Simulation summary

crystal & space group & system & method & remark & formation energy [eV] \\
\hline
trigonal InAuY & P31m & neutral Au-on-In antisite defect, 27-atom supercell, referenced to the pure elements & MACE-MPA-0 (machine-learned potential) & - & -0.15 \\
rhombohedral OsLi$_{4}$H$_{6}$ & R$\bar{3}$c & neutral vacancy on the Os sublattice, 44-atom supercell, referenced to the pure elements & r2SCAN & doubtful: the run may have ended in a false, metastable or unconverged electronic or spin state & 5.88 \\